Calculated properties

Calculations on a free-standing Hf₀.₅Zr₀.₅O₂ slab (parent phase: tetragonal P42/nmc, orientation: (001), cation layers: 6) (4 H₂O adsorbed on each side of the slab per 26 Å² cell, Hf and Zr on alternating planes, indexed to a 3.6 × 3.6 × 5.2 Å bulk cell) with r2SCAN+rVV10 (remark: not checked against measurements) yield an energy of the uncleaved crystal above the bulk monoclinic phase (space group P21/c) of 94.5 meV per cation.
With r2SCAN on r2SCAN+rVV10 geometries, we obtain for an unsupported 6-cation-layer (001) slab cleaved from ferroelectric o-ZrO₂ (Pca21) (polar axis: c, cell area: 27 Å², HCl uptake: 2 per face per cell, face labels: as-cut polarization) (remark: not checked against measurements) an energy of the uncleaved crystal above the bulk monoclinic phase (space group P21/c) of 50.0 meV per cation.